Computed values

According to r²SCAN+rVV10, orthorhombic RbGaGeAs$_4$ in Pnma has a magnetic moment per atom of 0.00 μB per atom.
At the r²SCAN level, orthorhombic Pb$_{16}$Ti$_{15}$MoO$_{48}$ in Fmm2 shows a magnetic moment per atom of 0.00 μB per atom.
According to r²SCANh, monoclinic ordered In$_{0.125}$Al$_{1.875}$CS in C2 has a magnetic moment per atom of 0.00 μB per atom.
At the r²SCAN level, orthorhombic Pd$_4$GaSi in Pnma shows a magnetic moment per atom of 0.00 μB per atom.
At the r²SCAN level, rhombohedral La$_3$AlO$_6$ in R$\bar{3}$ shows a magnetic moment per atom of 0.00 μB per atom.
At the r²SCAN+rVV10 level, orthorhombic CuScSnS$_3$ in Cmc2$_1$ shows a magnetic moment per atom of 0.00 μB per atom.
According to r²SCAN, Fe3Ga2 in R-3m has a magnetic moment per atom of 1.31 μB per atom.
At the r²SCAN+rVV10 level, In6IrO12 in R-3 shows a magnetic moment per atom of 0.00 μB per atom.
According to r²SCAN, orthorhombic Fe$_2$Pd$_6$Cu in Fmmm has a magnetic moment per atom of 0.96 μB per atom.
At the HSE level, cubic ordered In$_{0.25}$Al$_{0.75}$P in P$\bar{4}$3m shows a magnetic moment per atom of 0.00 μB per atom.
According to r²SCAN, tetragonal Y$_2$RuIn in P4/mmm has a magnetic moment per atom of 0.00 μB per atom.
According to r²SCAN, Ag5SbS4 in Cmc21 has a magnetic moment per atom of 0.00 μB per atom.
According to r²SCAN+rVV10, orthorhombic CaPtZn in Imma has a magnetic moment per atom of 0.00 μB per atom.
At the r²SCAN+rVV10 level, orthorhombic Ag$_2$Se in Pnma shows a magnetic moment per atom of 0.00 μB per atom.
At the r²SCAN level, tetragonal UB$_4$ in P4/mbm shows a magnetic moment per atom of 0.00 μB per atom.
According to GGA-PBEsol, cubic Ta$_3$Al$_2$C in P4$_1$32 has a magnetic moment per atom of 0.00 μB per atom.
At the r²SCAN+U level, MgVSi2O6 in C2/c shows a magnetic moment per atom of 0.00 μB per atom.
According to r²SCAN+rVV10, tetragonal CaMg$_4$Zn$_2$ in P4$_2$/mnm has a magnetic moment per atom of 0.00 μB per atom.
According to r²SCAN, ErBi15Nb16O64 in P1 (remark: 4f moments left out) has a magnetic moment per atom of 0.00 μB per atom.
According to r²SCAN, tetragonal BaC2 in I4/mmm has a magnetic moment per atom of 0.00 μB per atom.
At the r²SCAN level, orthorhombic Pr$_2$Sn$_3$Bi in Amm2 (remark: 4f moments left out) shows a magnetic moment per atom of 0.00 μB per atom.
According to r²SCAN, orthorhombic SrSbF$_5$ in Pbcm has a magnetic moment per atom of 0.00 μB per atom.
According to r²SCAN+rVV10, hexagonal La$_6$RuBi$_2$ in P$\bar{6}$2m has a magnetic moment per atom of 0.27 μB per atom.
At the r²SCAN level, monoclinic LiNdO$_2$ in P2$_1$/c (remark: 4f moments left out) shows a magnetic moment per atom of 0.00 μB per atom.
According to r²SCAN, rhombohedral NaCa$_3$RuO$_6$ in R$\bar{3}$c has a magnetic moment per atom of 0.00 μB per atom.
According to DFT-LDA, tetragonal Sc$_2$PdAl$_8$ in P4/mmm has a magnetic moment per atom of 0.00 μB per atom.
At the r²SCAN level, cubic LiHf$_3$As$_4$ in Pm$\bar{3}$m shows a magnetic moment per atom of 0.00 μB per atom.
According to r²SCAN, cubic ScIrSb in F$\bar{4}$3m has a magnetic moment per atom of 0.00 μB per atom.
At the r²SCAN level, orthorhombic Fe$_3$TiO$_8$ in Immm shows a magnetic moment per atom of 0.00 μB per atom.
At the r²SCAN level, tetragonal Ho$_2$MoC$_2$ in P4$_2$/mnm (remark: 4f moments left out) shows a magnetic moment per atom of 0.00 μB per atom.
At the r²SCAN+U level, Ni3O(OH)4 in C2/m (remark: the magnetic order is undecided) shows a magnetic moment per atom of 0.00 μB per atom.
According to r²SCAN+rVV10, rhombohedral AgBi$_2$Te$_4$ in R$\bar{3}$m has a magnetic moment per atom of 0.00 μB per atom.